First-principles data

* amorphous SiO2 of ordinary density, built by bond switching, one Xe atom, at one cell's lowest site, centred 3.22 Å from the nearest atom of the undisturbed glass, closest contact Xe to O 3.30 Å, at rest: r2SCAN+rVV10 (remark: the glass is a bond-switching model) Bader effective charge of xenon 0.04 e, displacement of the most displaced atom of the amorphous host 0.11 Å, strain energy of the glass network 0.03 eV